According to a test of r2SCAN+U's magnetic order (no splitting calculated), Co2VO5 (Pnnm) (remark: not an altermagnet) has a mean altermagnetic splitting in HSE06 of 0.000 eV.
At the r2SCAN+rVV10 level, Ni4AlPSe4 (P4/n) shows a density of 5.37 g/cm³, an energy above competing phases of 218 meV/atom and a cohesive energy of 4.13 eV/atom.
According to PBEsol+DMFT at 600 K with a fixed double counting, Nb4Mn6BeZn (P-3m1) (double counting: fixed, bands: pbesol, kelvin: 600) has a magnetic ions' share of the states at the poorer edge of the gap by DMFT, taken as 0 if there is no gap or a wide band sets it of 0.00 %.
According to r2SCAN, the GdCo(105) surface (I4_1/amd) has a work function of 3.30 eV.